weinschenkite (YPO4·2H2O): theory against experiment

Density. Calculations give 3.23 g/cm³ with HSE06+D3 and 3.21 g/cm³ with r2SCAN+rVV10. Experiment gives 3.17 g/cm³ (weinschenkite, single crystal) and 3.05 g/cm³ (weinschenkite, gypsum type, calculated from X-ray cell, pure artificial material).